First-principles data

Calculations on chalcopyrite ZnGeP2 (I-42d) (+1% uniaxial strain along [001]) with PBEsol yield a hole mass (harmonic mean over directions) of 0.188 m_e, an energy relative to the unstrained cell of 0.549 meV/atom and a uniaxial stress, positive in tension of 0.933 GPa. When unstrained ZnGeP2 (I-42d) is measured, the hole mass is 0.5 m_e (260 to 430 K, transport).